optB88-vdW//rev-vdW-DF2 gives the reaction H2O* → OH* + H* on Mo(110) precovered with 10.7 F per nm² (1.12 nm² cell) (remark: not checked against measurements; the layer has a lower arrangement that the search missed) a reaction energy with each species adsorbed separately of -0.90 eV. ωB97M-V//r2SCAN+rVV10 gives the etch step (*O)3Si(CH3) + F(g) → (*O)3Si(CH2•) + HF(g) (F• taking H) on α-cristobalite SiO$_2$(101) with 4.9 ≡Si-OH per nm² (one OH per surface Si bearing it) (1.63 nm² surface cell) (remark: not checked against measurements) a net reaction energy including product desorption, relative to the separated reactants of -1.31 eV, a ΔE from separated reactants to adsorbed products, prior to desorption of -1.84 eV and a product desorption energy of 0.54 eV. rev-vdW-DF2//r2SCAN+rVV10 predicts that the reaction Ru(EtCp)2 → C14H17Ru* + H* (by C-H scission; Ru(EtCp)2 = bis(ethylcyclopentadienyl)ruthenium) at a full inhibitor layer of trichloro(propyl)silane (bound by Si(nPr)Cl3 → SiC3H7Cl2* + Cl*; 2.0 per nm²), less one molecule per cell, on pristine Cu(111) (1.48 nm² supercell) (remark: not checked against measurements; the inhibitors move aside, over an unknown barrier) has a reaction energy from the separated reactants to the adsorbed products of -0.59 eV. optB88-vdW//rev-vdW-DF2 predicts that scission of CH$_2$NCH* into CH$_2$NC* and H* on the (100) face of the δ phase of Ni$_2$Si terminated by Ni (axes b < a < c) (remark: not checked against measurements) has a reaction energy with each species adsorbed separately of 0.16 eV. rev-vdW-DF2 gives the reaction OH* → H* + O* on Al-terminated θ-CuAl2(001) (remark: not checked against measurements) a reaction energy with each species adsorbed separately of -0.71 eV. RPBE//r2SCAN+rVV10 predicts that the reaction Si2H5* + H* → SiH2* + SiH4(g) (elimination from an adsorbed fragment; the group's SiH3 leaves with the other site's H) at neighbouring atoms of two dimers in one row (Ge-Si2H5 and Ge-H) on otherwise hydrogen-covered silicon (001)-(2×1) surface (2.36 nm² surface cell) (remark: not checked against measurements) has an energy of reaction to the separated products of 0.73 eV, a reaction energy, final state = products on the surface before desorption of 0.92 eV and a desorption energy of the gaseous product of -0.20 eV. rev-vdW-DF2 on r2SCAN+rVV10 geometries predicts that the reaction Si-H + HBr → Si-Br + H2 of one molecule with one Si-H bond in hydrogenated amorphous silicon nitride (SiN:H) with 20% H (modelled as Si44N62H26) (lowest found in a search over such bonds) (remark: the same calculation in r2SCAN+rVV10 missed its lab check on reaction energies; the glass is a bond-switching model) has a reaction energy (relative to the gas-phase molecule and pristine glass, by-product in the gas phase, negative if exothermic) of -1.18 eV. rev-vdW-DF2//r2SCAN+rVV10 predicts that the reaction NH2* + Hhfac → hfac* + NH3 (Hhfac = hexafluoroacetylacetone (enol)) on a-Si$_3$N$_4$ surface bearing 4.3 NH$_2$ groups and 4.3 NH groups per nm² (1.16 nm² supercell) (remark: not checked against measurements; its edge-sharing tetrahedra may be unusually reactive; one patch of a glass that a learned potential made; the slab has a lower form) has a reaction energy from the separated reactants to the adsorbed products of -0.67 eV, an energy of the separated products relative to the separated reactants of -0.57 eV and a desorption energy of the gaseous by-product of 0.10 eV. RPBE//rev-vdW-DF2 predicts that the reaction Ta((CH3)3CN)(N(CH3)2)3(NH)* → Ta((CH3)3CN)(HN(CH3)2)(N(CH3)2)2N* on N-terminated ε-TaN(10-11) (remark: this method puts whole depositions too far uphill) has a reaction energy with each species adsorbed separately of -0.07 eV. optB88-vdW//rev-vdW-DF2 gives the reaction CoCp(CO)* → Co(CO)* + (Cp)* on Co/Si-terminated CoSi(100) (remark: this method puts whole depositions too far uphill) a reaction energy with each species adsorbed separately of 0.84 eV. r2SCAN+rVV10 predicts that the reaction PH2* → PH* + H* (decomposition of an adsorbed fragment; the group's H moves to a surface Si atom that is two bonds from its site, and its P atom bonds to a surface Si atom that is two bonds from its site) at the two atoms of one dimer (Si-PH2 and Si-H) on otherwise clean Si(001)-2×1 with its in-plane lattice constant strained by −3.0% (2.22 nm² surface cell) (remark: not checked against measurements; a bare dimer is flat rather than buckled in some state) has a reaction energy of -0.41 eV and a ΔE$_r$ to the product at the lowest-energy site found of -0.74 eV. ωB97M-V//r2SCAN+rVV10 predicts that the reaction O-H* + SiMe3(NMe2) → O-SiMe3* + HNMe2 (SiMe3(NMe2) = (dimethylamino)trimethylsilane) on OH-terminated monoclinic HfO$_2$($\bar{1}$11) (2.3 terminal and 2.3 bridging OH nm⁻²) (1.31 nm² supercell) (remark: not checked against measurements; the reference surface relaxed to a lower form) has a reaction energy from the separated reactants to the adsorbed products of -1.51 eV, an energy of the separated products relative to the separated reactants of -1.12 eV and a desorption energy of the gaseous by-product of 0.39 eV. r2SCAN+rVV10 predicts that the reaction Al-N + NH3 → Al-NH2 + H-N of one molecule with one Al-N bond in a-AlN (one scissile bond of 2.06 Å picked for a low-energy TS, attacked Al centre bearing 5 N, departing N bearing 4 Al at 99°, 116° and 137° to the scissile bond) (remark: this method missed its lab check on reaction energies; a learned potential made the glass; other bonds change too; the search is unsure in glasses with a metal) has a reaction energy relative to the gas-phase molecule and the pristine glass (negative = exothermic) of 0.29 eV. r2SCAN+rVV10//rev-vdW-DF2 gives BH$_2$OH(a) → BHOH(a) + H(a) on the Ru(0001) facet (remark: not checked against measurements; a bond is so stretched that an adsorbate may be little more than its pieces) a reaction energy with each species adsorbed separately of -0.19 eV. PBE0-D3(BJ) on r2SCAN+rVV10 geometries predicts that the reaction Si-CH3 + H2O → Si-OH + CH4 of one molecule with one Si-CH3 bond in organosilicate glass (SiCOH) with one methyl group to each Si (modelled as Si22C22O33H66) (at one 1.84 Å bond picked as typical, with the attacked Si bonded to 3 O and 1 C, and the leaving C to 3 H and 1 Si at angles of 109°, 112° and 112° to the bond) (remark: the same calculation in r2SCAN+rVV10 missed its lab check on reaction energies; the glass is a bond-switching model) has a reaction energy (relative to the gas-phase molecule and pristine glass, by-product in the gas phase, negative if exothermic) of -1.08 eV. r2SCAN+rVV10//rev-vdW-DF2 predicts that the elementary step *SiClOH → *SiOH + *Cl on tetragonal-phase MoSi$_2$(110) with mixed Mo/Si termination (remark: not checked against measurements) has a reaction energy with each species adsorbed separately of -0.28 eV. rev-vdW-DF2 predicts that the reaction AlCpI2* → AlI2* + (Cp)* on Al/Ni-terminated NiAl(110) (remark: this method puts whole depositions too far uphill) has a reaction energy with each species adsorbed separately of -0.01 eV. r2SCAN+rVV10 predicts that the reaction SiH3(NSi2H6) → Si3NH7* + H* + H* (in which further bonds part too) on pristine W(110) (1.13 nm² supercell) (remark: not checked against measurements; other bonds change too; the path is probably at a poor site) has a reaction energy from the separated reactants to the adsorbed products of -5.54 eV. optB88-vdW//rev-vdW-DF2 gives CH$_2$CCH* → CH$_2$C* + CH* on Al/Sc-terminated Al$_3$Sc(111) (remark: not checked against measurements) a reaction energy with each species adsorbed separately of 0.20 eV. RPBE//rev-vdW-DF2 gives the reaction CH3* + O* → CH2* + OH* on Rh(111) (remark: not checked against measurements) a reaction energy with each species adsorbed separately of 0.16 eV. optB88-vdW//rev-vdW-DF2 predicts that the reaction Ru(cyclo[CCHCHCHCHCH])* → Ru* + cyclo[CCHCHCHCHCH]* on Ru/Si-terminated CsCl-type RuSi(110) (remark: this method puts whole depositions too far uphill) has a reaction energy with each species adsorbed separately of 0.53 eV. ωB97M-V//r2SCAN+rVV10 gives the etch step *OH + *OH → *O + H2O(g) (H2O forming from OH and a neighbouring OH; once the site has reacted with 2 HBr) on clean m-ZrO$_2$($\bar{1}$11) (1.33 nm² surface cell) (remark: not checked against measurements; the initial surface may have a lower form) a net reaction energy after product desorption of 2.64 eV and a ΔE$_r$ for forming the adsorbed products, before they desorb of 0.82 eV. optB88-vdW//rev-vdW-DF2 predicts that Br atom transfer from adsorbed SiBrN(CH$_3$)$_2$ to the Si-terminated NbSi$_2$(10$\bar{1}$2) surface, leaving SiN(CH$_3$)$_2$* (remark: not checked against measurements) has a reaction energy with each species adsorbed separately of -0.33 eV. rev-vdW-DF2 gives the reaction Al(N(CH3)2)(Cp)* → Al(Cp)* + N(CH3)2* on Al-terminated γ-TiAl(110) (remark: this method puts whole depositions too far uphill) a reaction energy with each species adsorbed separately of 0.28 eV.